First-principles data

formula; system; method; Ag 5s character of the excess-electron orbital in the fragmented anion [%]; Cl 3p character of the excess-electron orbital in the fragmented anion [%]; contribution from outside the free atoms' occupied shells to the added electron's orbital in the fragmented anion [%]; RMS orbital radius r_rms of the additional electron in the fragmented negative ion [angstrom]
gaseous AgCl(N2); name: chloro(dinitrogen)silver; ωB97M-V//ωB97X-D3(BJ); 75; 9; 13; 2.3